Calculated properties

monoclinic PbZnCd₂SSe₃ in Pm / BLYP (remark: doubtful: the cell and its end members may not have kept one structure) / energy of mixing ΔE_mix (reference states: PbCd₃SSe₃ and PbZn₃SSe₃, both in space group Pmm2) 4.051 meV/atom